compound, space group, case, theory, remark, result
Al5Ga, "C2/m, #12", "(100) slab, 12.1 Å thick layer", DFT (PBE), doubtful: it includes the strain energy of another functional's geometry, surface energy per unit area 0.89 J m⁻²
Ag4Sb2Sr, "R-3m, #166", -, DFT (PBEsol), -, density of states within about 0.4 eV of the Fermi energy 0.181 states/eV per atom
AsGaInP, "Cm, #8", "(010) slab, 4.1 Å thick layer", DFT (PBE), -, electron affinity (EA) 3.45 eV
GeO8Ti3, "P2/m, #10", "neutral Ti vacancy (site 2 of 2), 48 atoms per supercell, pure elements as reference", rev-vdW-DF2, doubtful: it includes the strain energy of another functional's geometry, E_form 14.54 eV
O4RuTi, "Cmmm, #65", "(010) slab, 10.0 Å thick layer", r2SCAN meta-GGA, doubtful: it includes the strain energy of another functional's geometry, surface energy per unit area 0.74 J m⁻²
MnP-type NiSi, -, "Ga at the Si position, 1 out of 16", MACE-MPA-0 (machine-learned potential), -, substitution energy E_sub 0.30 eV
tetragonal rutile O2V, -, "(100) slab, 4.6 Å thick layer", DFT (PBEsol), doubtful, density of states within about 0.2 eV of the Fermi energy 0.979 states/eV per atom
Br4CdPb, "P2/m, #10", "sheet, thickness 1 layer", rev-vdW-DF2, -, electron affinity (EA) 4.12 eV
N2NiO6, "Pa-3, #205", "neutral N vacancy, 36 atoms per supercell, pure elements as reference", DFT (PBE), -, E_form 2.48 eV
Re3W4, "I4mm, #107", "Ta at the W position (site 2 of 4), doped with 5% tantalum", DFT-LDA, -, density of states within about 0.4 eV of the Fermi energy 0.732 states/eV per atom
InAl3C3, P-6m2, "neutral C vacancy (4-fold site), 28-atom cell, from the pure elements", LAK, doubtful: it includes the strain energy of another functional's geometry, E_form -0.94 eV
N6NbTa5, "P-62m, #189", -, MACE-MPA-0 (machine-learned potential), -, bulk elastic modulus 353 GPa